Calculated properties

crystal, symmetry, system, method, cubic forces at classical thermal displacements percent of harmonic, four phonon percent of heat carrying phonons scattering, tunnelling percent of conductivity
Sr2SmSbO6, No. 14, T/K = 300, r²SCAN, 14, 10, 14
AgMgP2O7, No. 5, T/K = 600, r²SCAN, 19, 26, 32
CuSnF6, P-1, at 300 K, r²SCAN, 20, 11, 8
BaB2C2, I4/mcm, at 600 K, r²SCAN, 18, 15, 2